Simulation summary

Calculations on SrCd2Bi2 (space group P-3m1, No. 164) with HSE12s yield a lowest optical phonon at the zone centre (negative if imaginary) of 36.59 cm⁻¹.